DFT results

## orthorhombic TiCoNi [Imma, orthorhombic]
PET-OMat-S (machine-learned potential) results
remark: doubtful: the cell and its end members may not have kept one structure
alloy formation enthalpy from the Fd3̄m parent compounds TiCo₂ and TiNi₂: 1.733 meV/atom